Simulation summary

Crystal, Symmetry, Method, Result
Zn2Fe3RhO8, R-3m, r²SCAN+U, rms displacement along one axis at 298 K (Zn) 0.074 Å; rms displacement along one axis at 298 K (Fe) 0.069 Å; rms displacement along one axis at 298 K (Rh) 0.055 Å; rms displacement along one axis at 298 K (O) 0.071 Å
Sc3TiO6, P-1, PBEsol+U, static dielectric constant 15.3